DFT results

LaFrO2 in P63/mmc by DD-r2SCANH with spin-orbit coupling → calculated VBM–CBM gap 5.06 eV
protactinium monoxide in Fm-3m by r2SCAN → largest atomic magnetic moment 0.35 Bohr magnetons, magnetization 0.20 T, unsigned degree of spin polarisation at EF 74 %, FM stabilisation energy against the most favourable competing order 19 meV per magnetic atom
Cu2MgY2 in P4/mbm by r2SCAN, from the optical spectrum → ħω_p (Drude) 3.97 eV
CsYTe2 in R-3m by r2SCAN+rVV10 → total (electronic + ionic) dielectric constant used for polaron modeling 11.3